According to HSE06-D3(BJ)//r2SCAN+rVV10 with a ωB97M-V cluster correction, the etch step (*O)SiF3 + HCOOH(g) → *OH + SiF3(OCHO)(g) (HCOOH breaking the last Si-O back bond; once the site has reacted with 2 HF) on a-SiO2 (4.1 OH/nm²) (Si site with initial Si-F bond lengths of 1.56, 1.57 and 1.57 Å and Si-O of 1.60 Å, cleavage of the 1.60 Å bond, 1.45 nm² surface cell) (remark: not checked against measurements; a better way to the gas may need less; one patch of a glass that a learned potential made; one site of one small amorphous model; the surface is metastable, as it has a lower form) has an E_des of the gaseous product of 0.41 eV. According to r2SCAN+rVV10, the ligand transfer F* + Si(CH3)3(NMe2) → NMe2* + SiF(CH3)3, which hands NMe2 to a top Zn atom (originally bonded to 4 F and 1 O) on F-terminated wurtzite ZnO(10-10) with 11.9 F/nm² (1.34 nm² surface cell) (remark: not checked against measurements; includes a rearrangement after desorption; its electronic state is in doubt; the path was followed in a higher electronic state; the surface is metastable, as it has a lower form) has an energy to desorb the gaseous product of -0.35 eV. At the r2SCAN+rVV10 level, the reaction GeH4(g) + Cl* → H* + GeH3Cl(g) (exchange with a surface group; the two bonds swap partners) at a surface Si atom on Cl-terminated Si(001)-(2×1) under −3.0% biaxial strain (2.22 nm² surface cell) (remark: not checked against measurements; includes a rearrangement after desorption) shows a desorption energy of the volatile product of -0.25 eV. At the r2SCAN+rVV10 level, the etch step *Ti + *OH + HCl(g) → *Ti-Cl + H2O(g) (HCl turning OH into H2O, with its Cl going to Ti; once the site has reacted with 1 HCl) on bare tetragonal SrTiO3(001), TiO2-ended (1.21 nm² cell) (remark: not checked against measurements; a better way to the gas may need less) shows an energy to desorb the gaseous product of 1.34 eV. According to HSE06-D3(BJ)//r2SCAN+rVV10 with a CCSD(T) cluster correction, the etch step (*N)2(*NH)Si(OH) + HF(g) + H2O(g) → (*N)2SiF(OH)···*NH2 + H2O(g) (HF adding across the Si-N back bond (to *NH), with H2O as the proton's relay) on β-Si3N4(0001) surface with 6.0 NH2 groups and 6.0 NH groups per nm² (1.50 nm² surface cell) (remark: not checked against measurements; a better way to the gas may need less) has an E_des of the gaseous product of 0.64 eV. According to r2SCAN+rVV10, the etch step *AlF2 + *F → AlF3(g) (the Al is an adatom, and takes F from the terrace) on (110) NiAl with 1.1 F nm⁻² on its terrace (0.92 nm² surface cell) (remark: not checked against measurements) has an energy to desorb the gaseous product of 1.49 eV and a desorption energy of the gas-phase product from its most stable adsorbed configuration found of 2.18 eV. At the RPBE//r2SCAN+rVV10 level, the etch step (*Ge)SiCl3 + *Ge-Cl → *Ge-*Ge + SiCl4(g), where the two that stay were already bonded before the step (SiCl4 leaving, with a neighbour's Cl; once the site has reacted with 2 HCl) on Si0.5Ge0.5(100)-(2×1), with one Cl on each dimer atom (at the Si that starts bonded to Cl at 2.03, Cl at 2.03, Cl at 2.04 and Ge at 2.43 Å, whose 2.43 Å bond breaks, 1.22 nm² cell) (remark: r2SCAN+rVV10 missed its lab check on desorption; a better way to the gas may need less; includes the strain of a crowded layer; may include the relief of strain in an etched pit; one random arrangement of the alloy) shows an E_des of the gaseous product of -0.24 eV. At the ωB97M-V//r2SCAN+rVV10 level, the reaction O-H* + Hf(NEtMe)4 → O-Hf(NEtMe)3* + HNEtMe (first ligand exchange) on (0001)-oriented α-Al2O3 with a hydroxylated surface, 15.3 bridge-bonded OH per nm² (1.37 nm² surface cell) (remark: not checked against measurements; includes a rearrangement after desorption; other bonds change too) shows a desorption energy of the volatile product of -1.11 eV. According to ωB97M-V//r2SCAN+rVV10, the etch step *OH + *OH → *O + H2O(g) (H2O forming from OH and a neighbouring OH; once the site has reacted with 2 HCl) on clean surface of amorphous HfO2 (1.19 nm² surface cell) (remark: not checked against measurements; a better way to the gas may need less; one patch of a glass that a learned potential made) has an energy to desorb the gaseous product of 1.29 eV. According to HSE06-D3(BJ)//r2SCAN+rVV10, the etch step *OH + *OH → *O + H2O(g) (H2O forming from OH and a neighbouring OH; once the site has reacted with 2 HF) on clean MgO(100) (1.41 nm² surface cell) (remark: not checked against measurements; a better way to the gas may need less) has an E_des of the gaseous product of 1.49 eV. At the rev-vdW-DF2//r2SCAN+rVV10 level, the etch step *RuO3 + *F → RuO3F(g) (the Ru is an adatom, and takes F from the terrace) on Ru(0001) with 4.0×10¹⁴ cm⁻² F adsorbed on the terrace (1.01 nm² surface cell) (remark: not checked against measurements; its electronic state is in doubt; other bonds change too; the open-shell product is less sure; the path was followed in a higher electronic state) shows an energy to desorb the gaseous product of 5.11 eV. According to r2SCAN+rVV10, the etch step *ReCl3 + *Cl → ReCl4(g) (the Re is an adatom, and takes Cl from the terrace) on Re(0001) with 3.8×10¹⁴ cm⁻² Cl adsorbed on the terrace (1.05 nm² surface cell) (remark: not checked against measurements; the open-shell product is less sure; the path was followed in a higher electronic state) has an energy to desorb the gaseous product of 5.23 eV. According to RPBE//r2SCAN+rVV10, the ligand transfer F* + SiHCl(CH3)2 → Cl* + SiHF(CH3)2, which hands Cl to a top La atom (originally bonded to 9 F) on LaF3(0001) (1.33 nm² surface cell) (remark: not checked against measurements; includes a rearrangement after desorption) has an energy to desorb the gaseous product of -1.05 eV. According to RPBE//r2SCAN+rVV10, the ligand transfer F* + BCl3 → Cl* + BFCl2, which hands Cl to a top Zr atom (originally bonded to 6 F; already with 2 Cl in place of as many F) on β-ZrF4 (100) surface (1.54 nm² surface cell) (remark: not checked against measurements; includes a rearrangement after desorption; other bonds change too) has an energy to desorb the gaseous product of -1.63 eV. At the rev-vdW-DF2//r2SCAN+rVV10 level, the etch step *MoF5 + *F → MoF6(g) (the Mo is an adatom, and takes F from the terrace) on Mo(110) with 0.9×10¹⁴ cm⁻² F adsorbed on the terrace (1.12 nm² surface cell) (remark: not checked against measurements) shows a desorption energy of the gas-phase product from its most stable adsorbed configuration found of 2.59 eV. At the RPBE//r2SCAN+rVV10 level, the ligand transfer F* + SiHCl(CH3)2 → Cl* + SiHF(CH3)2, which hands Cl to a top Zr atom (originally bonded to 5 F and 3 O) on fluorinated monoclinic ZrO2(-111), with 18.0 F per nm² (1.33 nm² cell) (remark: not checked against measurements; includes a rearrangement after desorption; the ligand ends on another atom; the starting site has a lower form; the surface is metastable, as it has a lower form) shows an energy to desorb the gaseous product of -1.56 eV. At the RPBE//r2SCAN+rVV10 level, the etch step *NH2 + *NH → *N + NH3(g) (NH3 forming from NH2 and a neighbouring NH; once the site has reacted with 3 HCl) on pristine TiN(100) surface (1.16 nm² surface cell) (remark: not checked against measurements; its electronic state is in doubt) shows an energy to desorb the gaseous product of 0.68 eV. According to r2SCAN+rVV10, the reaction H* + H* → H2(g) (recombinative desorption) at neighbouring atoms of two dimers in one row (Ge-H and Ge-H) on otherwise clean Ge(001)-2×1 having one C atom as dimer partner of the first atom (2.56 nm² surface cell) (remark: not checked against measurements; a structure isn't fully relaxed; includes a rearrangement after desorption; its electronic state is in doubt) has a desorption energy of the volatile product of -0.35 eV. According to HSE06-D3(BJ)//r2SCAN+rVV10 with a CCSD(T) cluster correction, the reaction GeH3* + H* → GeH2* + H2(g) (elimination from an adsorbed fragment; the group's H leaves with the other site's H) at neighbouring atoms of two dimers in one row (Ge-GeH3 and Ge-H) on Ge(001)-(2×1):H surface, apart from the reacting sites (2.56 nm² surface cell) (remark: not checked against measurements; includes a rearrangement after desorption) has a desorption energy of the volatile product of -1.37 eV. According to rev-vdW-DF2//r2SCAN+rVV10, the reaction O-H* + AlEt3 → O-AlEt2* + C2H6 (first ligand exchange) on a-Ta2O5 with 4.7 OH/nm² (1.27 nm² surface cell) (remark: not checked against measurements; includes a rearrangement after desorption; one patch of a glass that a learned potential made) has a desorption energy of the volatile product of -0.55 eV. At the RPBE//r2SCAN+rVV10 level, the etch step *CoCl + *Cl → CoCl2(g) (the Co is an adatom, and takes Cl from the terrace) on Co(0001) with 7.1×10¹⁴ cm⁻² Cl adsorbed on the terrace (0.84 nm² surface cell) (remark: not checked against measurements; the open-shell product is less sure; the product is barely a minimum) shows an energy to desorb the gaseous product of 0.60 eV. According to r2SCAN+rVV10, the reaction SiH2Cl* + H* → SiH2* + HCl(g) (elimination from an adsorbed fragment; the group's Cl leaves with the other site's H, and its Si atom bonds to that site) at an atom of a step's edge and a top atom bonded to it (C-SiH2Cl and Si-H) on otherwise H-covered 4H-SiC(0001) with bilayer steps (2.62 nm² cell) (remark: not checked against measurements) has a desorption energy of the volatile product of 0.23 eV.